DFT results

Gd2CrSbO7 (space group No. 74) was studied in r2SCAN+U, where its mean spins with what they induce (Cr) equals 3 μB.

EuNiGe2 (space group No. 63) was studied in r2SCAN+U, where its mean spins with what they induce (Eu) equals 7.03 μB.

VWMn4 (space group No. 216) was studied in DFT-r2SCAN, where its mean spins with what they induce (V) equals 0.94 μB and its mean spins with what they induce (Mn) equals 2.04 μB.

Ti2Br3Cl3 (space group No. 6) was studied in r2SCAN+U+rVV10, where its mean spins with what they induce (Ti) equals 1 μB.